DFT results

r²SCAN+rVV10 gives a slab model of the tetragonal Hf$_{0.5}$Zr$_{0.5}$O$_{2}$ (101) surface (P42/nmc, free-standing, 3 cation layers) (3.6 × 3.6 × 5.2 Å cell setting, Hf/Zr ordered in alternate layers, 4 O removed per 45 Å² of each surface and 2 F added per atom removed) (remark: not checked against measurements; it may have no barrier to the lower form; only metastable) a cation interlayer distance d_1,2, counted from the higher-vacuum-level face of 2.972 Å and a cation interlayer distance d_2,3, counted from the higher-vacuum-level face of 2.970 Å.